Computed values

formula; symmetry; system; functional; ionization energy [eV]
YAl2N3; P21/m; (100) facet, film thickness 16.7 Å; r²SCAN+SOC; 2.85
GaAl2Sb3; P3m1; (11-20) facet, film thickness 6.5 Å; DFT-HSE06; 5.15